DFT results

HSE06 predicts that Cs2PtF2Br2 (Pmm2) has a theoretical band gap of 3.5 eV.
r2SCAN-L gives TiRuGa (Imma) (using the ScRuGa cell parameters) a theoretical band gap of 0.0 eV.
HSE06 predicts that LiZrIrSn (F-43m) has a theoretical band gap of 2.2 eV.
HSE12 predicts that YPd2Al (P6_3/mmc) (6 GPa) has a theoretical band gap of 0.0 eV.
HSE06 gives In2GaTe2Se (P-3m1) a theoretical band gap of 0.0 eV.
PBEsol+DMFT predicts that NbWCN (Pm) has a theoretical band gap of 0.0 eV.
HSE06 gives Mg2NiAg (Fm-3m) (using the Mg2PtAg cell parameters) a theoretical band gap of 0.0 eV.
PBEsol+DMFT predicts that FePt2Ni (P4/mmm) (+1% isotropic strain within the (001) plane) has a theoretical band gap of 0.0 eV.